formula & space group & case & method & work function [eV] \\
\hline
(1 0 2) La$_{5}$Si$_{3}$O surface & I4/mcm & - & DFT-r2SCAN & 2.8 \\
(1 3 0) Ti$_{2}$NbSn surface & Cmcm & - & DFT-PBEsol & 4.0 \\
(1 1 0) Rb$_{2}$PtSb surface & Cmcm & - & r2SCAN+rVV10 & 1.9 \\
(1 5 1) Y$_{3}$Co$_{2}$Ge$_{7}$ surface & Cmmm & without spin polarization & DFT-r2SCAN & 4.0 \\